Q: What does HSE give for Sr2AsI (R-3m)?
A: The calculated smallest direct gap is 2.362 eV.

Q: What does HSE give for the (11-20) surface of GaBP2 (P3m1) (3.5 Å film)?
A: The calculated smallest direct gap is 2.281 eV.